Simulation summary

## VO2 in Pa-3
TPSS results
theoretical energy gap: 0.00 eV
measured: VO2 (monoclinic M1, P21/c): optical gap = 0.6 eV (insulating phase)

## Bi4SnS4 in C2/m, #12
PET-OMat-S (machine-learned potential) results
G_Hill: 11.51 GPa
polycrystalline Young's modulus (Hill): 30.37 GPa
ν (Hill average): 0.319
longitudinal acoustic velocity (polycrystalline average): 2.595 km/s
isotropic aggregate VS: 1.338 km/s
Debye temperature from elastic constants: 141.9 K

## Cu3AgAl3 in R3, #146
PBEsol results
theoretical energy gap: 0.00 eV

## AgGaSe2O8 in C2/m, +3.6% uniaxial strain along [001], other dimensions held
PBEsol results
strain energy: 2.298 meV per atom
uniaxial stress (+ tensile, − compressive): 1.852 GPa

## CaRhFeAsP in Imm2
r2SCAN results
atomic volume: 16.8 A^3/atom

## cesium metaniobate (CsNbO3) in R3m, #160
PBEsol results
theoretical Eg (direct): 3.353 eV

## discandium carbide (Sc2C) in P-3m1, #164
HISS results
atomic volume: 18.0 A^3/atom

## V2SnPt2Se10 in Cm, #8
rVV10 results
density of electronic states g(E) within roughly 0.4 eV on either side of the Fermi level: 0.441 states/eV per atom
spin polarization near the Fermi level: 45.15 %
maximum local spin moment: 1.363 Bohr magnetons